{"compound": "amorphous oxide of In and Zn in the atomic ratio 1:3", "system": "O atom (of a hydroxyl; neighbours Zn at 1.97 Å (which has 5 O), Zn at 2.00 Å (4 O), Zn at 2.02 Å (4 O); H at 1.000 Å; 1.0 Å from the defect) at interstitial H (charge -1; as a hydroxyl; nearest metals Zn at 2.2 Å, Zn at 2.4 Å, Zn at 2.5 Å, Zn at 2.5 Å and Zn at 2.6 Å)", "method": "LAK on r2SCAN geometries", "remark": "such values missed their lab check; a learned potential made the glass; it may ionize in a larger cell; metals trap two of the electrons, and in HSE06 such forms are almost never as stable as charge +1", "¹⁷O quadrupole coupling constant (C_Q) [MHz]": -4.51, "quadrupolar asymmetry parameter η_Q": 0.10}
{"compound": "HfO₂/SiO₂ gate stack on Si(001)", "system": "Si atom (bonded to 1 O at 1.62 Å and 3 Si at 2.32 to 2.35 Å; bonded to the added O; 4.7 Å into the Si from the Si/SiO2 interface at the channel's upper face) at interstitial O (charge 0; 3.5 Å into the Si from the Si/SiO2 interface at the channel's upper face) in a stack", "method": "DFT-HSE06", "remark": "one small model of the interface", "net charge on Si from ground-state IAO population analysis [e]": 0.58}
{"compound": "scandium trialuminide (Al₃Sc)", "space_group": "Pm3̄m", "system": "unsupported (110) film with a thickness of 1.3 nm, made, 9 atomic layers, both faces Al-terminated, with 4.2 F atoms/nm² adsorbed in an ordered layer on the top face, 300 K, current along [001]", "method": "RPBE on rescaled r2SCAN geometries", "remark": "not checked against measurements", "ballistic conductance normalised to width [G₀/nm]": 9.42, "conductance per unit cross-section in the ballistic limit [×10¹⁵ S/m²]": 0.555, "ballistic conductance per unit area relative to bulk": 0.966, "electrical conductivity normalized to the bulk value for the same constant relaxation time": 0.666, "ballistic conductance normalized to the clean-film value in the same crystallographic direction": 0.914}
{"compound": "reaction Ir(cod)(Cp)* → Ir(cyclo[CCHCHCHCH])(cod)* + H* on Ir(211) precovered with 1.6 (Cp) per nm²", "system": "1.82 nm² cell, cod: 1,5-cyclooctadiene", "method": "r2SCAN+rVV10//rev-vdW-DF2", "remark": "the same calculation in rev-vdW-DF2 missed its lab check on clean surfaces' barriers; the barrier may be far too high, as the path may not begin at the reactant's lowest pose; the clean surface was searched harder than the layer; the clean surface's value is doubtful; it binds differently on the clean surface", "difference in gas-referenced transition-state energy between the covered and clean surfaces (covered − clean) [eV]": 0.58}
{"compound": "near-interface C interstitial in nitrided SiO₂/4H-SiC on the polar faces", "system": "0.6 Å into the amorphous SiO2 from interface 2, the C face, (000-1), of 4H-SiC against nitrided SiO2, bonded to 1 C + 1 O at charge +2, bonded to 1 C + 1 O + 1 Si at charge -2, Fermi level at the VBM of 4H-SiC, against graphite", "method": "HISS", "remark": "one site in one model; includes a wider rearrangement of the stack; the defect moves or rebonds away from this site; not checked against measurements", "formation energy for a defect charge of -1 [eV]": 5.80, "formation energy for a defect charge of -2 [eV]": 10.65}
{"compound": "hexagonal lanthanum sesquioxide", "space_group": "P3̄m1", "system": "Ni_La center, net spin 3 μB at charge 0 and 2 μB at charge -1", "method": "HISS", "remark": "the carrier changes its orbital on the way; such barriers missed their lab check, and real ones can be far lower", "Marcus activation energy for electron capture by the defect in charge state 0 [eV]": 1.12}
{"compound": "elemental tantalum (Ta)", "space_group": "Im3̄m", "system": "Ta-site Zn at an edge dislocation with b ∥ ⟨100⟩, Burgers vector ⟨100⟩, line along ⟨011⟩, glide plane (011), one defect per 9.3 Å of line", "method": "DFT-PBEsol", "Zn nearest-neighbour distance in bulk [angstrom]": 2.85, "Löwdin charge of Zn in the bulk [e]": 1.12}
{"compound": "2H-aluminium nitride", "system": "Ru_Al center, charge -2, 3 unpaired electrons, no free-carrier scattering, 1e20 defects/cm³, averaged over directions", "method": "r2SCAN + T-matrix and Boltzmann transport", "remark": "this method missed its lab check on dopants that give free carriers; leaves out scattering by the defect's spin or reorientation", "LTC at 300 K with the defect modelled solely by its mass difference ΔM [W/m·K]": 153}
{"compound": "amorphous In-Ga oxide (In:Ga = 1:5)", "system": "O atom (neighbours Ga at 1.87 Å (which has 4 O), Ga at 1.98 Å (4 O), Ga at 1.99 Å (4 O), In at 2.28 Å (6 O); H at 2.28 Å; 2.28 Å from the defect) at an O vacancy holding two H (charge 0; as two H on metals; the missing O was bonded to 3 Ga; nearest metals Ga at 2.0 Å, Ga at 2.1 Å, Ga at 2.5 Å, Ga at 3.4 Å and In at 3.5 Å)", "method": "DFT-r2SCAN", "remark": "such values missed their lab check; a learned potential made the glass", "¹⁷O quadrupole coupling constant (C_Q) [MHz]": -1.76, "quadrupolar asymmetry parameter η_Q": 0.85}
{"compound": "an O vacancy with added 2 F near the interface of amorphous HfO2 on monolayer WS2", "system": "1.1 Å into the amorphous HfO2 from interface 1", "method": "HSE06+D3(BJ)", "remark": "one site in one model; shallow levels aren't counted", "thermodynamically stable charge state over the entire 1L-WS₂ band gap [e]": 0.00}
{"compound": "the reaction Co(CH3N(CH3)CH2CHN(CH3)CH3)Cl2* → CoCl2* + CH3N(CH3)CH2CHN(CH3)CH3* on Co(0001)", "method": "harmonic transition-state theory on rev-vdW-DF2", "remark": "this method missed its lab check on barriers", "log10(k_1/s⁻¹), forward step, T = 200 °C": 11.7, "log10(k_1/s⁻¹), forward step, T = 300 °C": 11.8, "log10(k_1/s⁻¹), forward step, T = 400 °C": 12.0}
{"compound": "aqueous reaction Si(NHSiH₃)₂(NH₂)-NHSiH₃ + H₂PO₄⁻ (Si–N scission, SiN_x cluster model)", "system": "3 further explicit waters, etchant at 1 mol/L, associative path", "method": "ωB97M-V/SMD//B3LYP-D4", "remark": "this method missed its lab check", "Gibbs energy change ΔG for forming the prereaction complex from the separated reactants at 25 °C [kJ mol⁻¹]": 20.1, "Gibbs free energy of the first transition state (Si-O bond formation) relative to the separated reactants at 25 °C [kJ mol⁻¹]": 37.0, "relative free energy ΔG of the adduct IM1 at 25 °C (separated reactants taken as zero) [kJ mol⁻¹]": -3.7, "G_rel of the 2nd TS (H transfer, 25 °C, reference: reactants at infinite separation) [kJ mol⁻¹]": 9.5, "G(INT2, adduct) − G(separated reactants) at 25 °C [kJ mol⁻¹]": 8.3, "G_rel of the 3rd TS (Si-N bond-breaking step, T = 25 °C, zero at isolated reactants) [kJ mol⁻¹]": 15.7}
{"compound": "non-crystalline TiSi₂O₆", "system": "reaction Ti-O + NH3 → Ti-NH2 + H-O of one molecule with one Ti-O bond, at one 2.18 Å bond picked for a low product, with the attacked Ti bonded to 6 O, and the leaving O to 3 Ti at angles of 92° and 98° to the bond, in the product", "method": "r2SCAN+rVV10", "remark": "a learned potential made the glass; other bonds change too", "q_Bader(attacked Ti) [e]": 2.30, "Bader charge of the leaving oxygen [e]": -1.25, "Bader charge of the molecule-derived N [e]": -1.36, "net atomic charge of the transferred H from Bader analysis [e]": 0.66}
{"compound": "a single Au adatom on Rh(110)", "method": "r2SCAN+rVV10", "remark": "this method missed its lab check on metal adatoms; the slab's magnetism may be an artefact", "energy of adsorption from the free atom (negative for stable adsorption) [eV]": -4.084}
{"compound": "amorphous oxide of Ga and Zn in the atomic ratio 1:2", "system": "Zn atom (bonded to 4 O at 1.89 to 2.05 Å), defect-free, quenched sample 5", "method": "DFT-r2SCAN", "remark": "such values missed their lab check; a learned potential made the glass", "⁶⁷Zn quadrupolar coupling constant C_Q [MHz]": -22.0, "quadrupolar asymmetry parameter η_Q": 0.81}
{"compound": "gaseous MoFCl4", "system": "name: tetrachlorofluoromolybdenum", "method": "binary-encounter-Bethe (BEB) theory on G0W0 levels//ωB97X-D3(BJ)", "remark": "not checked against measurements", "total ionization cross section at an incident electron energy of 70 eV [Å²]": 19.0, "total ionization cross section at an incident electron energy of 100 eV [Å²]": 18.5, "total ionization cross section at an incident electron energy of 200 eV [Å²]": 14.7, "total ionization cross section at an incident electron energy of 500 eV [Å²]": 8.64, "total ionization cross section at an incident electron energy of 1000 eV [Å²]": 5.24}